Simulation summary

We ran r²SCAN on HSE06 geometries on a Ga–Zn defect pair (Ga$_{\mathrm{Al}}$–Zn$_{\mathrm{Al}}$) in aluminium nitride (charge +1, spin 1, about Cs symmetry, nucleus: N with 3 Al at 1.87 to 1.91 Å and 1 Zn at 1.93 Å, 3.27 Å from the atom with the most spin, mean of 2 alike) (remark: in a test radical the isotropic part was over 25% off the all-electron value) and found that its ¹⁴N Fermi contact hyperfine constant is 4.13 MHz and its axial part b of the ¹⁴N hyperfine interaction (A∥ = a$_{iso}$ + 2b) is 3.34 MHz.